Simulation summary

r2SCAN meta-GGA predicts that tetragonal Li4AuTl3 intermetallic (P4/mmm, tetragonal) has a spectral reflectance R(λ) at 450 nm of 85 %, a spectral reflectance R(λ) at 550 nm of 80 %, a spectral reflectance R(λ) at 633 nm of 82 % and a spectral reflectance R(λ) at 650 nm of 84 %.
r2SCAN meta-GGA predicts that tetragonal TiV2Mo intermetallic (P4/mmm, tetragonal) has a spectral reflectance R(λ) at 450 nm of 54 %, a spectral reflectance R(λ) at 550 nm of 56 %, a spectral reflectance R(λ) at 633 nm of 58 % and a spectral reflectance R(λ) at 650 nm of 58 %.
r2SCAN meta-GGA gives WNi2Ir (I-4m2) a spectral reflectance R(λ) at 450 nm of 62 %, a spectral reflectance R(λ) at 550 nm of 58 %, a spectral reflectance R(λ) at 633 nm of 57 % and a spectral reflectance R(λ) at 650 nm of 57 %.
r2SCAN meta-GGA predicts that tetragonal ThNiAl4Si2 (thorium nickel aluminum silicide) (P4/mmm, tetragonal) has a spectral reflectance R(λ) at 450 nm of 57 %, a spectral reflectance R(λ) at 550 nm of 59 %, a spectral reflectance R(λ) at 633 nm of 55 % and a spectral reflectance R(λ) at 650 nm of 56 %.
r²SCAN+U predicts that tetragonal SrAmVO4 (strontium americium vanadium oxide) (I4mm, tetragonal) has a spectral reflectance R(λ) at 450 nm of 14 %, a spectral reflectance R(λ) at 550 nm of 9 %, a spectral reflectance R(λ) at 633 nm of 5 % and a spectral reflectance R(λ) at 650 nm of 5 %.
r2SCAN meta-GGA gives monoclinic LaCuAl intermetallic (P21/c, monoclinic) a spectral reflectance R(λ) at 450 nm of 54 %, a spectral reflectance R(λ) at 550 nm of 54 %, a spectral reflectance R(λ) at 633 nm of 55 % and a spectral reflectance R(λ) at 650 nm of 56 %.
r²SCAN+rVV10 predicts that monoclinic AuMo6Se6 (gold molybdenum selenide) (C2/m, monoclinic) has a spectral reflectance R(λ) at 450 nm of 45 %, a spectral reflectance R(λ) at 550 nm of 43 %, a spectral reflectance R(λ) at 633 nm of 42 % and a spectral reflectance R(λ) at 650 nm of 41 %.
r2SCAN meta-GGA gives orthorhombic YPS (Pnma, orthorhombic) a spectral reflectance R(λ) at 450 nm of 36 %, a spectral reflectance R(λ) at 550 nm of 35 %, a spectral reflectance R(λ) at 633 nm of 34 % and a spectral reflectance R(λ) at 650 nm of 34 %.
r2SCAN meta-GGA gives tetragonal Sr2Mg3Au4Al intermetallic (P-4m2, tetragonal) a spectral reflectance R(λ) at 450 nm of 69 %, a spectral reflectance R(λ) at 550 nm of 66 %, a spectral reflectance R(λ) at 633 nm of 70 % and a spectral reflectance R(λ) at 650 nm of 72 %.
r2SCAN meta-GGA gives orthorhombic BaLaPd10 intermetallic (Pmmm, orthorhombic) a spectral reflectance R(λ) at 450 nm of 55 %, a spectral reflectance R(λ) at 550 nm of 57 %, a spectral reflectance R(λ) at 633 nm of 58 % and a spectral reflectance R(λ) at 650 nm of 58 %.
r2SCAN meta-GGA predicts that monoclinic Ca8CuSn2 intermetallic (C2/m, monoclinic) has a spectral reflectance R(λ) at 450 nm of 47 %, a spectral reflectance R(λ) at 550 nm of 47 %, a spectral reflectance R(λ) at 633 nm of 49 % and a spectral reflectance R(λ) at 650 nm of 49 %.
r2SCAN meta-GGA gives orthorhombic La2Rh2Al intermetallic (Cmce, orthorhombic) a spectral reflectance R(λ) at 450 nm of 53 %, a spectral reflectance R(λ) at 550 nm of 50 %, a spectral reflectance R(λ) at 633 nm of 52 % and a spectral reflectance R(λ) at 650 nm of 52 %.
r2SCAN meta-GGA gives monoclinic CaMg5Au6 intermetallic (P2/m, monoclinic) a spectral reflectance R(λ) at 450 nm of 85 %, a spectral reflectance R(λ) at 550 nm of 85 %, a spectral reflectance R(λ) at 633 nm of 86 % and a spectral reflectance R(λ) at 650 nm of 85 %.
r2SCAN meta-GGA gives orthorhombic SrLaMg10 intermetallic (Pmmm, orthorhombic) a spectral reflectance R(λ) at 450 nm of 71 %, a spectral reflectance R(λ) at 550 nm of 68 %, a spectral reflectance R(λ) at 633 nm of 69 % and a spectral reflectance R(λ) at 650 nm of 70 %.
r2SCAN meta-GGA predicts that ScPd9Te2 (P4/mmm) has a spectral reflectance R(λ) at 450 nm of 56 %, a spectral reflectance R(λ) at 550 nm of 57 %, a spectral reflectance R(λ) at 633 nm of 58 % and a spectral reflectance R(λ) at 650 nm of 58 %.
r2SCAN meta-GGA predicts that cubic V2W intermetallic (Fd-3m, cubic) has a spectral reflectance R(λ) at 450 nm of 61 %, a spectral reflectance R(λ) at 550 nm of 64 %, a spectral reflectance R(λ) at 633 nm of 59 % and a spectral reflectance R(λ) at 650 nm of 57 %.
r2SCAN meta-GGA gives orthorhombic HfTi5 intermetallic (Immm, orthorhombic) a spectral reflectance R(λ) at 450 nm of 53 %, a spectral reflectance R(λ) at 550 nm of 58 %, a spectral reflectance R(λ) at 633 nm of 60 % and a spectral reflectance R(λ) at 650 nm of 60 %.
r2SCAN meta-GGA predicts that YTiTaIr2 (I-4m2) has a spectral reflectance R(λ) at 450 nm of 40 %, a spectral reflectance R(λ) at 550 nm of 43 %, a spectral reflectance R(λ) at 633 nm of 48 % and a spectral reflectance R(λ) at 650 nm of 49 %.
r²SCAN+rVV10 predicts that orthorhombic Sr6RhPd intermetallic (Amm2, orthorhombic) has a spectral reflectance R(λ) at 450 nm of 49 %, a spectral reflectance R(λ) at 550 nm of 53 %, a spectral reflectance R(λ) at 633 nm of 54 % and a spectral reflectance R(λ) at 650 nm of 55 %.
r2SCAN meta-GGA gives Ni2PtAl3 (P-3m1) a spectral reflectance R(λ) at 450 nm of 47 %, a spectral reflectance R(λ) at 550 nm of 36 %, a spectral reflectance R(λ) at 633 nm of 34 % and a spectral reflectance R(λ) at 650 nm of 37 %.
r2SCAN meta-GGA gives cubic Fe13Si3 (iron silicide) (Pm-3m, cubic) a spectral reflectance R(λ) at 450 nm of 53 %, a spectral reflectance R(λ) at 550 nm of 57 %, a spectral reflectance R(λ) at 633 nm of 59 % and a spectral reflectance R(λ) at 650 nm of 58 %.
r2SCAN meta-GGA predicts that V2GaN (R3m) has a spectral reflectance R(λ) at 450 nm of 46 %, a spectral reflectance R(λ) at 550 nm of 47 %, a spectral reflectance R(λ) at 633 nm of 48 % and a spectral reflectance R(λ) at 650 nm of 49 %.
r2SCAN meta-GGA gives monoclinic BaMg9Au3 intermetallic (C2/m, monoclinic) a spectral reflectance R(λ) at 450 nm of 70 %, a spectral reflectance R(λ) at 550 nm of 73 %, a spectral reflectance R(λ) at 633 nm of 73 % and a spectral reflectance R(λ) at 650 nm of 74 %.
r2SCAN meta-GGA gives orthorhombic MgZnAl4 intermetallic (Pmmm, orthorhombic) a spectral reflectance R(λ) at 450 nm of 87 %, a spectral reflectance R(λ) at 550 nm of 86 %, a spectral reflectance R(λ) at 633 nm of 84 % and a spectral reflectance R(λ) at 650 nm of 84 %.